Computed values

formula	space group	functional	result
hexagonal ordered Mn2Ga0.5Al0.5C	#187	r2SCAN meta-GGA	Al 3p orbital occupancy per atom 2.4; normalized first moment of the occupied Al 3p projected density of states about EF -3.79 eV; C 2p orbital occupancy per atom 3.4; normalized first moment of the occupied C 2p projected density of states about EF -5.30 eV
monoclinic Pd8Te2Se	#12	r2SCAN meta-GGA	Pd 4d orbital occupancy per atom 9.3; normalized first moment of the occupied Pd 4d projected density of states about EF -2.73 eV; Te 5s orbital occupancy per atom 1.7; normalized first moment of the occupied Te 5s projected density of states about EF -12.66 eV; Te 5p orbital occupancy per atom 3.9; normalized first moment of the occupied Te 5p projected density of states about EF -5.09 eV